Formula, Space group, Case, Method, Remark, Result, measured
cubic Ca₃AgO₄, "Pm3̄m, No. 221", -, DFT-r2SCAN, -, atomic volume 13.3 Å^3/atom, -
tetragonal CaAg₆Si₂, "P4/mmm, No. 123", elements: metals, DFT-PBEsol, -, lowest antisite pair formation energy 0.85 eV, -
YCu4Si2, Cmmm, (111) surface, DFT-r2SCAN, -, specific surface energy 1.58 J/m², -
DyHfF7, P21, -, G0W0 with the Bethe-Salpeter equation (from r2SCAN), 4f levels left out, theoretical optical band gap (G0W0-BSE) 9.20 eV; lowest direct exciton energy (G0W0+BSE) 9.24 eV; theoretical excitonic binding energy entering the optical bandgap 2.31 eV, -
C-type yttrium oxide, -, -, r2SCAN+rVV10, -, density 5.06 g cm⁻³; cohesive energy 7.37 eV/atom, "density 5.01 g/cm³ (298 K), cohesive energy 7.257 eV per atom (heats of formation)"
monoclinic MgSn(AsO₄)₂, "C2/m, No. 12", -, DFT-r2SCAN, -, bulk elastic modulus 78 GPa, -
monoclinic Mg₈V₅O₁₆, "C2/m, No. 12", -, r2SCAN+U, the magnetic order is undecided, magnetic moment 0.00 μB per atom, -
rhombohedral CaNi₄O₈ (0001) surface, "R3̄m, No. 166", -, DFT-r2SCAN, -, specific surface energy 0.91 J/m², -
orthorhombic SrCaSn, "Pnma, No. 62", -, optB86b-vdW, -, formation energy per atom -0.74 eV/atom, -
tetragonal ordered Cd₀.₅Zn₀.₅Se, "P4̄m2, No. 115", -, r2SCAN+rVV10, -, density 5.51 g cm⁻³; formation energy with respect to competing phases 14 meV atom⁻¹; cohesive energy 2.86 eV/atom, -
monoclinic Nd₅Rh₈Sn₁₅ (001) surface, "Pm, No. 6", -, RPBE, -, RPBE adsorption energy of H -0.03 eV, -
Er2(SeO3)3, P-1, -, DFT-HSE06, 4f levels left out, theoretical band-gap energy 5.48 eV, -
tetragonal LaIr₂Al₉ (001) surface, "I4₁/amd, No. 141", -, DFT-r2SCAN, -, specific surface energy 1.10 J/m², -
orthorhombic K₂Hg₃Ge₂Se₈, "Aea2, No. 41", -, r2SCAN+rVV10, -, density 5.62 g cm⁻³; formation energy with respect to competing phases -17 meV atom⁻¹; cohesive energy 2.84 eV/atom, K2Hg3Ge2Se8 (orthorhombic): density 5.659 g/cm³ (calculated from X-ray cell)
monoclinic SnTaNbO₆, "Cc, No. 9", -, DFT-HSE06, -, "theoretical smallest direct band-gap energy E_g,dir 2.65 eV; theoretical band gap in the presence of spin-orbit coupling 2.64 eV", -
PdW7Se16, P1, -, r2SCAN+rVV10, -, density 8.74 g cm⁻³; formation energy with respect to competing phases 100 meV atom⁻¹; cohesive energy 4.91 eV/atom, -
orthorhombic ZnAlSbTe, "Pmm2, No. 25", -, DFT-r2SCAN, -, atomic volume 29.1 Å^3/atom, -
Sr2GaTaO6, I4/m, -, DFT-r2SCAN, -, density 7.05 g cm⁻³; formation energy with respect to competing phases -36 meV atom⁻¹; cohesive energy 6.17 eV/atom, -
monoclinic SnC₆P₂H₁₈Cl₄, "P2₁/c, No. 14", -, DFT-r2SCAN, -, magnetic moment 0.00 μB per atom, -
monoclinic FeNbTe₃, "P2₁/m, No. 11", -, r2SCAN+rVV10, -, theoretical band-gap energy 0.00 eV, -
tetragonal Ti₂CoRh (110) surface, "P4/mmm, No. 123", -, DFT-r2SCAN, -, E_vac − E_F 4.30 eV, -
cubic Rb₂NaScBr₆, "Fm3̄m, No. 225", -, r2SCAN+rVV10, -, formation energy per atom -1.97 eV/atom, -
triclinic PtSi₃P₂, "P1, No. 1", -, r2SCAN+rVV10, -, formation energy per atom -0.46 eV/atom, -
cubic Ba₃BiO, "Pm3̄m, No. 221", -, DFT-r2SCAN, -, atomic volume 32.3 Å^3/atom, -